Computed values

Compound; Functional; Dipole moment of the molecule, μ [D]; E(HOMO) [eV]; Calculated HOMO–LUMO gap [eV]; Zero-point vibrational energy [kJ/mol]; Standard entropy S° at 298 K [J/(mol K)]; Harmonic IR peak position of the most intense band [1/cm]
gaseous Ti(NCO)4; PBE0-D3(BJ); 0.01; -9.04; 5.50; 141.9; 494; 2323